First-principles data

Calculations on PS6SbSn (space group R3, #146) with PBE+D3(BJ) yield a lattice constant a of 6.219 Å and a lattice constant c of 19.74 Å.
Calculations on Ge substituting for Sb in Ga2SbAs (space group Pmm2) (under -0.8% of biaxial strain in the (100) plane ({110} on the underlying cubic axes), 25% Ge) with DFT-PBEsol yield a lattice constant a of 4.144 Å, a lattice constant b of 4.132 Å, a lattice constant c of 5.854 Å, a mean distance from the doped site to its 4 nearest neighbours of 2.451 Å and a change in volume per atom of -1.625 %.
Calculations on Sn2STe (space group R-3m) with DFT-PBEsol yield a lattice constant a of 4.256 Å, a lattice constant c of 20.61 Å, a density of 6.117 g/cm³, a mean distance to the nearest neighbour of 2.947 Å and a shortest distance between two atoms of 2.892 Å.
With DFT-r2SCAN, we obtain for Si-site Al in MnP-type PtSi (dopant: Al, 6.25%) a lattice constant a of 5.603 Å, a lattice constant b of 3.614 Å, a lattice constant c of 5.966 Å, a mean distance from the doped site to its 8 nearest neighbours of 2.641 Å and a change in volume per atom of 0.046 %.
With DFT-PBEsol, we obtain for Te-site P in PtTe (space group R-3m, #166) (+1% biaxial strain in the (0001) plane, 1/14 doping) a lattice constant a of 4.002 Å, a lattice constant c of 19.55 Å, a mean distance from the doped site to its 3 nearest neighbours of 2.289 Å and a change in volume per atom of -0.345 %.
With DFT-r2SCAN, we obtain for Al5P3As2 (space group R3m) a lattice constant a of 3.926 Å and a lattice constant c of 48.10 Å.
Calculations on GeNi2Si (space group P21/m, #11) with DFT-PBE yield a lattice constant a of 5.291 Å, a lattice constant b of 3.406 Å, a lattice constant c of 5.764 Å, a density of 6.973 g/cm³, a mean distance to the nearest neighbour of 2.316 Å and a β of the conventional cell of 90.06 °.
Calculations on Ga-site Si in GaInN2 (space group P3m1, #156) (1/9 substitution) with DFT-PBEsol yield a lattice constant a of 3.345 Å, a lattice constant c of 5.510 Å, a mean distance from the doped site to its 4 nearest neighbours of 1.815 Å and a change in volume per atom of -0.374 %.